Within DFT-r2SCAN, H-substituted α-Ga2O3 (R-3c, 1.04% H on the O site, 6.5×10²⁰ cm⁻³) (neutral dopants in a periodic supercell, undoped r2SCAN lattice parameters, without SOC) (remark: the same calculation in HSE06 missed its lab check) is found to have an electron optical effective mass of 0.411 m0 and a Drude plasma frequency of 1.47 eV.
diamond (Fd-3m structure) in which antimony substitutes for 3.12% of the carbon atoms (5.5×10²¹ impurities per cubic centimeter) (neutral dopants in a periodic supercell, undoped r2SCAN lattice parameters, without SOC) was studied in DFT-r2SCAN (remark: the same calculation in HSE06 missed its lab check), where its electron optical effective mass equals 0.517 m0 and its Drude plasma frequency equals 3.85 eV.
Sn-doped AlP (F-43m, 6.25% of Al sites substituted, 1.5×10²¹ cm⁻³) (neutral dopants in a periodic supercell, undoped r2SCAN lattice parameters, without SOC) was studied in HSE06 on r2SCAN geometries (remark: this method missed its lab check), where its electron optical effective mass equals 0.461 m0 and its Drude plasma frequency equals 2.13 eV.
anatase TiO2 (I41/amd) with a 3.12% H fraction on the O sublattice (1.8×10²¹ cm⁻³) (neutral dopants in a periodic supercell, undoped r2SCAN lattice parameters, without SOC) was studied in DFT-r2SCAN (remark: the same calculation in HSE06 missed its lab check), where its electron optical effective mass equals 1.28 m0 and its Drude plasma frequency equals 1.40 eV.
Within r2SCAN on r2SCAN+rVV10 geometries, HfS2 (P-3m1) with 2.08% of the S sites occupied by Br (6.2×10²⁰ cm⁻³) (bulk layered compound, periodic impurities in the neutral charge state, lattice vectors from r2SCAN+rVV10 before doping, SOC off) (remark: the same calculation in HSE06 missed its lab check) is found to have an electron optical effective mass of 0.724 m0 and a Drude plasma frequency of 1.09 eV.